DFT results

When Pb4Se2STe in Cmmm, orthorhombic is calculated with r2SCAN (remark: doubtful: the cell and its end members may not have kept one structure), the mixing enthalpy with respect to Cmmm Pb4Se3Te and Cmmm Pb4S3Te is -7.612 meV/atom.